Simulation summary

a 2-atom Ir cluster on Si(100)-(2×1), with one OH and one H on each dimer, and every OH on the same side of the row, lowest form found, including any reaction with the surface / rev-vdW-DF2 (remark: the same calculation in r2SCAN+rVV10 missed its lab check; an atom lies within the surface; it reacts with the surface, and a lower structure may well be missing) / binding energy per atom against isolated adatoms (positive if bound) 0.42 eV / energy per atom relative to the bulk metal 1.12 eV / binding energy per atom against free atoms (positive if bound) 6.59 eV
adsorbed silver cluster of 6 atoms on clean TiN(100), lowest-energy structure found, unreacted with the surface / GGA-PBEsol (remark: the same calculation in r2SCAN+rVV10 missed its lab check; a larger cell may hold a lower, longer shape) / binding energy per atom against isolated adatoms (positive if bound) 0.70 eV / energy to detach one atom as an isolated adatom 1.01 eV / energy per atom relative to the bulk metal 0.92 eV / binding energy per atom against free atoms (positive if bound) 2.17 eV / energy to split into adsorbed clusters of 4 and 2 atoms 1.45 eV / energy to split into adsorbed clusters of 3 and 3 atoms 1.59 eV
2-atom Ni nanocluster on Ru(0001) with O occupying 25% of the hcp hollows in a (2×2) superstructure, lowest-energy structure found, unreacted with the surface / r²SCAN+rVV10 (remark: this method missed its lab check; the slab's magnetism may be an artefact) / binding energy per atom against isolated adatoms (positive if bound) 0.28 eV / energy to detach one atom as an isolated adatom 0.56 eV / energy per atom relative to the bulk metal 1.11 eV / binding energy per atom against free atoms (positive if bound) 3.74 eV
a 6-atom In cluster on monolayer MoS2, lowest form found, unreacted with the surface / rev-vdW-DF2 (remark: the same calculation in r2SCAN+rVV10 missed its lab check; a larger cell may hold a lower, longer shape) / binding energy per atom against isolated adatoms (positive if bound) 0.50 eV / energy to detach one atom as an isolated adatom 0.74 eV / binding energy per atom against free atoms (positive if bound) 1.79 eV / energy to split into adsorbed clusters of 4 and 2 atoms 1.03 eV / energy to split into adsorbed clusters of 3 and 3 atoms 1.50 eV
Ag_4 on the (101) face of α-cristobalite SiO₂, single silanol number 4.9 OH/nm², lowest-energy structure found, unreacted with the surface / rev-vdW-DF2 (remark: the same calculation in r2SCAN+rVV10 missed its lab check) / binding energy per atom against isolated adatoms (positive if bound) 1.19 eV / energy per atom relative to the bulk metal 1.35 eV / binding energy per atom against free atoms (positive if bound) 1.41 eV / energy to split into adsorbed clusters of 2 and 2 atoms 0.69 eV